Simulation summary

Compound, Case, Functional, Remark, Result
an isolated pair of neutral N and Fe atoms, "lowest electronic state found, relative to the separate atoms", scalar-relativistic Hartree-Fock, not checked against measurements, E_int at R = 0.125 Å 8959.8 eV; E_int at R = 0.15 Å 6514.7 eV; E_int at R = 0.2 Å 3717.6 eV; E_int at R = 0.25 Å 2290.3 eV; E_int at R = 0.3 Å 1507.0 eV; E_int at R = 0.35 Å 1046.1 eV
splitting of a free SiClBr3 molecule into neutral SiClBr2 and Br fragments, -, ωB97M-V//ωB97X-D3(BJ), not checked against measurements, BDE(0 K) 3.80 eV
reaction Ta(CH3O)5(g) + 2 SiCl4(g) → TaSi2(s) + 5 CO(g) + 7/2 H2(g) + 8 HCl(g), -, ωB97M(2) with measured sublimation enthalpies and rev-vdW-DF2's formation energy of the solid, the same calculation in ωB97M-V missed its lab check, "change in enthalpy on reaction, ΔH, at 298 K 13.46 eV"
polar Pca2₁ Hf0.5Zr0.5O2 containing La on 6.25% of cation sites together with compensating O-site vacancies on 1.56% of O sites, "(111) layer biaxially strained by +3%, one Hf15Zr15La2O63 quasirandom cell, no configurational averaging", DFT (r2SCAN), not checked against measurements; the polar phase is strongly distorted, "one third of the trace of the static dielectric tensor at fixed strain 31.8; out-of-plane static dielectric constant at fixed strain 33.2; average ion-clamped dielectric constant ε_∞ 4.76; static k value along the long a-axis at fixed strain 22.4; κ along b (static, fixed strain) 31.3; polar-axis (c) static dielectric constant, strain-clamped 41.6"
reaction SiC* → C* + Si* on Ru/Si-terminated CsCl-type RuSi(110), -, optB88-vdW//rev-vdW-DF2, the same calculation in rev-vdW-DF2 missed its lab check, barrier height from the adsorbed reactant to the transition state 0.67 eV
Hf–N hydrolysis step in wet etching of surface-oxidized hafnium nitride by pure water (Hf(OH)3-NH2 cluster), "hydrolysis in pure water, 3 additional explicit water molecules", ωB97M-V/SMD//B3LYP-D4, "this method missed its lab check; the metal has fewer neighbors than in many solids, so may react far more easily than its film; the metal may hold too few waters; ωB97M-V's barriers on metals are below measured ones", "free energy of activation ΔG_act (25 °C, max. rise from reactants or any prior minimum) 55.5 kJ/mol; per-bond log10 TST rate (rate in s⁻¹) in water alone at T = 25 °C 3.1"
an isolated pair of neutral Nb and Rh atoms, "lowest electronic state found, classical scattering by the repulsive part of the potential, by centre-of-mass energy", scalar-relativistic PBE0, not checked against measurements, MTCS at 100 eV 4.43 Å²; MTCS at 300 eV 2.98 Å²; MTCS at 1000 eV 1.76 Å²; MTCS at 3000 eV 0.942 Å²
AlN, "Mo_{Al}, q = +1, S = 2/2, without phonon–carrier scattering, n_def = 1×10²⁰ cm⁻³", HSE06 (partly with r2SCAN force constants) + T-matrix and Boltzmann transport, the same calculation in r2SCAN missed its lab check on dopants that give free carriers; leaves out scattering by the defect's spin or reorientation, average inverse relaxation time for phonon-defect scattering at 2 THz (mass term only) 0.98 ns⁻¹; average inverse relaxation time for phonon-defect scattering at 3 THz (mass term only) 7.6 ns⁻¹; average inverse relaxation time for phonon-defect scattering at 4 THz (mass term only) 51 ns⁻¹; average inverse relaxation time for phonon-defect scattering at 6 THz (mass term only) 190 ns⁻¹; average inverse relaxation time for phonon-defect scattering at 8 THz (mass term only) 60 ns⁻¹; average inverse relaxation time for phonon-defect scattering at 12 THz (mass term only) 64 ns⁻¹